- In3GaSe4 [P3m1, No. 156], +2% uniaxial strain along [1-100], other dimensions held: PBE+D3(BJ) energy relative to the unstrained cell 2.295 meV/atom, uniaxial stress, positive in tension 1.312 GPa
- cubic Laves phase GdNi2: PET-OMat-S (machine-learned potential) volume 15.4 Å³ per atom
- xenotime-type LaPO4: HSE06@PBE calculated band gap 7.87 eV; vs experimental value: LaPO4 (P21/c): band gap = 8.7 eV
- Zr3Se2S4 [P-1], -0.5% biaxial strain in the (001) plane: r²SCAN+D3(BJ) longest distance from Se to its first shell of neighbours 2.687 Å, strain normal to the (001) plane 0.215 %
- W4MoC5 [Cm, No. 8], -2% uniaxial strain along [010]: MACE-MPA-0 (machine-learned potential) energy relative to the unstrained cell 8.376 meV/atom, uniaxial stress, positive in tension -13.24 GPa
- HfNbC2 [P4/mmm]: DFT-PBE (remark: doubtful: it includes the strain energy of another functional's geometry) formation energy -0.80 eV per atom
- V [Im-3m]: SCAN density of states within about 0.2 eV of the Fermi level 1.700 states/eV per atom, mean Fermi velocity 4.109 10⁵ m/s
- AuTlTe2 [I-4m2, No. 119]: MACE-MPA-0 (machine-learned potential) lowest optical phonon at the zone centre (negative if imaginary) 25.97 cm⁻¹
- HfZrMo2N4 [Cm, No. 8]: DFT-PBE (remark: doubtful: it includes the strain energy of another functional's geometry) formation energy -1.04 eV per atom
- W2Se3S [Cm, No. 8], +0.8% biaxial strain in the (001) plane: r²SCAN+rVV10 energy relative to the unstrained cell 1.956 meV/atom, mean in-plane stress, positive in tension 1.968 GPa
- Ba3Ge [P63/mcm, No. 193]: PET-OMat-S (machine-learned potential) (remark: doubtful: it includes the strain energy of another functional's geometry) formation energy -0.24 eV per atom
- PdAsSe [Immm]: PBE+D3(BJ) lattice constant a 3.686 Å, lattice constant b 5.458 Å, lattice constant c 10.69 Å, density 8.043 g/cm³, mean distance to the nearest neighbour 2.650 Å, shortest distance from Pd to its first shell of neighbours 2.630 Å; vs experimental value: PdAsSe (kalungaite, Pa-3): density = 7.59 g/cm³ (calculated from X-ray cell, natural mineral)